* Y3AuO6 (P-1), at 600 K: r²SCAN lattice thermal conductivity within one 100 nm grain (a) 3.2 W/(m K), lattice thermal conductivity within one 100 nm grain (b) 3.5 W/(m K), lattice thermal conductivity within one 100 nm grain (c) 2.7 W/(m K)
* TlScS<sub>2</sub> (#194), temperature: 300 K: r²SCAN lattice thermal conductivity within one 100 nm grain (a) 2.5 W/(m K), lattice thermal conductivity within one 100 nm grain (b) 2.5 W/(m K), lattice thermal conductivity within one 100 nm grain (c) 0.71 W/(m K)
* Fe2SeS3 (Pm), at 600 K: r²SCAN lattice thermal conductivity within one 100 nm grain (a) 8.2 W/(m K), lattice thermal conductivity within one 100 nm grain (b) 14 W/(m K), lattice thermal conductivity within one 100 nm grain (c) 7.9 W/(m K)
* YSiBO<sub>5</sub> (#144), temperature: 300 K: r²SCAN lattice thermal conductivity within one 100 nm grain (a) 2.4 W/(m K), lattice thermal conductivity within one 100 nm grain (b) 2.4 W/(m K), lattice thermal conductivity within one 100 nm grain (c) 3.8 W/(m K)
* Zn<sub>2</sub>GaV<sub>3</sub>O<sub>8</sub> (#148), temperature: 600 K: r2SCAN+U lattice thermal conductivity within one 100 nm grain (a) 5.9 W/(m K), lattice thermal conductivity within one 100 nm grain (b) 5.9 W/(m K), lattice thermal conductivity within one 100 nm grain (c) 6.2 W/(m K)
* chromium(II) orthosilicate (#70), temperature: 600 K: r2SCAN+U lattice thermal conductivity within one 100 nm grain (a) 5.3 W/(m K), lattice thermal conductivity within one 100 nm grain (b) 2.3 W/(m K), lattice thermal conductivity within one 100 nm grain (c) 7.3 W/(m K)
* Mn2O3F (Amm2), at 300 K: r2SCAN+U lattice thermal conductivity within one 100 nm grain (a) 27 W/(m K), lattice thermal conductivity within one 100 nm grain (b) 16 W/(m K), lattice thermal conductivity within one 100 nm grain (c) 4.0 W/(m K)
* Mn<sub>2</sub>VO<sub>5</sub> (#15), temperature: 600 K: r2SCAN+U lattice thermal conductivity within one 100 nm grain (a) 2.7 W/(m K), lattice thermal conductivity within one 100 nm grain (b) 1.8 W/(m K), lattice thermal conductivity within one 100 nm grain (c) 1.9 W/(m K)
* CaCuGe<sub>2</sub>O<sub>6</sub> (#14), temperature: 600 K: r²SCAN lattice thermal conductivity within one 100 nm grain (a) 1.8 W/(m K), lattice thermal conductivity within one 100 nm grain (b) 1.8 W/(m K), lattice thermal conductivity within one 100 nm grain (c) 2.2 W/(m K)
* KLiMnO<sub>2</sub> (#12), temperature: 300 K: r2SCAN+U lattice thermal conductivity within one 100 nm grain (a) 1.9 W/(m K), lattice thermal conductivity within one 100 nm grain (b) 3.2 W/(m K), lattice thermal conductivity within one 100 nm grain (c) 1.7 W/(m K)
* Tb2SnS5 (Pbam), at 300 K: r²SCAN lattice thermal conductivity within one 100 nm grain (a) 1.8 W/(m K), lattice thermal conductivity within one 100 nm grain (b) 2.3 W/(m K), lattice thermal conductivity within one 100 nm grain (c) 3.4 W/(m K)
* YScSe3 (Pnma), at 600 K: r²SCAN lattice thermal conductivity within one 100 nm grain (a) 1.0 W/(m K), lattice thermal conductivity within one 100 nm grain (b) 0.89 W/(m K), lattice thermal conductivity within one 100 nm grain (c) 0.79 W/(m K)
* Ga<sub>5</sub>P<sub>3</sub>Se<sub>3</sub> (#25), temperature: 300 K: r²SCAN lattice thermal conductivity within one 100 nm grain (a) 9.8 W/(m K), lattice thermal conductivity within one 100 nm grain (b) 3.5 W/(m K), lattice thermal conductivity within one 100 nm grain (c) 4.6 W/(m K)
* Yb<sub>3</sub>P<sub>6</sub>O<sub>6</sub>N<sub>8</sub> (#147), temperature: 300 K: r²SCAN lattice thermal conductivity within one 100 nm grain (a) 1.8 W/(m K), lattice thermal conductivity within one 100 nm grain (b) 1.8 W/(m K), lattice thermal conductivity within one 100 nm grain (c) 0.61 W/(m K)
* lanthanum oxytelluride (#139), temperature: 600 K: r²SCAN lattice thermal conductivity within one 100 nm grain (a) 3.7 W/(m K), lattice thermal conductivity within one 100 nm grain (b) 3.7 W/(m K), lattice thermal conductivity within one 100 nm grain (c) 1.4 W/(m K)
* Ba2Mn2As2O (C2/m), at 300 K: r²SCAN lattice thermal conductivity within one 100 nm grain (a) 2.8 W/(m K), lattice thermal conductivity within one 100 nm grain (b) 2.7 W/(m K), lattice thermal conductivity within one 100 nm grain (c) 2.0 W/(m K)
* USb2O6 (C2/m), at 300 K: r2SCAN+rVV10 lattice thermal conductivity within one 100 nm grain (a) 2.8 W/(m K), lattice thermal conductivity within one 100 nm grain (b) 7.2 W/(m K), lattice thermal conductivity within one 100 nm grain (c) 1.4 W/(m K)
* Ba<sub>2</sub>ZrTiN<sub>4</sub> (#99), temperature: 600 K: r²SCAN lattice thermal conductivity within one 100 nm grain (a) 2.8 W/(m K), lattice thermal conductivity within one 100 nm grain (b) 2.8 W/(m K), lattice thermal conductivity within one 100 nm grain (c) 1.7 W/(m K)
* Y<sub>3</sub>ONSe<sub>2</sub> (#12), temperature: 300 K: r²SCAN lattice thermal conductivity within one 100 nm grain (a) 2.6 W/(m K), lattice thermal conductivity within one 100 nm grain (b) 5.0 W/(m K), lattice thermal conductivity within one 100 nm grain (c) 2.4 W/(m K)
* EuCoOS (#186), temperature: 300 K: r²SCAN lattice thermal conductivity within one 100 nm grain (a) 6.3 W/(m K), lattice thermal conductivity within one 100 nm grain (b) 6.3 W/(m K), lattice thermal conductivity within one 100 nm grain (c) 2.2 W/(m K)
* protoenstatite (magnesium metasilicate), temperature: 300 K: r²SCAN lattice thermal conductivity within one 100 nm grain (a) 2.9 W/(m K), lattice thermal conductivity within one 100 nm grain (b) 3.0 W/(m K), lattice thermal conductivity within one 100 nm grain (c) 7.3 W/(m K)
* ZrGeSeS<sub>3</sub> (#36), temperature: 300 K: r2SCAN+rVV10 lattice thermal conductivity within one 100 nm grain (a) 14 W/(m K), lattice thermal conductivity within one 100 nm grain (b) 0.67 W/(m K), lattice thermal conductivity within one 100 nm grain (c) 3.2 W/(m K)
* Ti<sub>2</sub>Ni<sub>2</sub>AlSb (#122), temperature: 300 K: r²SCAN lattice thermal conductivity within one 100 nm grain (a) 7.1 W/(m K), lattice thermal conductivity within one 100 nm grain (b) 7.1 W/(m K), lattice thermal conductivity within one 100 nm grain (c) 6.2 W/(m K)
* NiCaP2O7 (P-1), T = 600 K: r2SCAN+U lattice thermal conductivity within one 100 nm grain (a) 1.4 W/(m K), lattice thermal conductivity within one 100 nm grain (b) 1.7 W/(m K), lattice thermal conductivity within one 100 nm grain (c) 1.4 W/(m K)